{"compound": "MgZnO2", "space_group": "Pmc2_1", "system": "interstitial Ar, an ordered alloy", "method": "DFT-r2SCAN", "argon Bader net charge at a total defect charge of 0 [e]": -0.09}